## CuAu-type InGaAs2, Be_{Ga}-Te_{As} pair, an ordered alloy
DFT-r2SCAN results
lowest energy found at a separation of 4.84 Å relative to the nearest-neighbor pair (charge state 0): 0.19 eV
lowest energy found at a separation of 5.01 Å relative to the nearest-neighbor pair (charge state 0): 0.19 eV

## Ruddlesden–Popper Sr3Ti2O7 in I4/mmm, N on O's site, site 8g at 0 0.5 0.1
r2SCAN with HSE06 band edges results
unpaired-spin count for q = +3: 2
unpaired-spin count for q = +2: 1
unpaired-spin count for q = +1: 0.00
unpaired-spin count for q = -1: 0.00